With r²SCAN+rVV10, we obtain for Pd_4 on the (101) surface of α-cristobalite SiO2 bearing 4.9 F atoms per nm² (lowest-lying isomer found, unreacted with the support) (remark: this method missed its lab check) a binding energy per atom against free atoms (positive if bound) of 2.15 eV and an energy to split into adsorbed clusters of 2 and 2 atoms of 3.35 eV.
Calculations on a loss peak (mostly the O-H stretch of hydrogen-bonded OH bonded to two Hf) in the infrared difference spectrum (after less before, reacting groups only, field normal to the surface, 20 cm-1 line width) of the step O-H* + HfCl4 → O-HfCl3* + HCl on HfO2 (amorphous, surface OH: 6.7 nm⁻²) (cell covering 1.2 square nanometres) with r²SCAN+rVV10 (remark: such values missed their lab check in r2SCAN+rVV10; one small patch, and a learned potential made the glass; the product may have lower forms) yield a harmonic wavenumber of 3528 cm-1.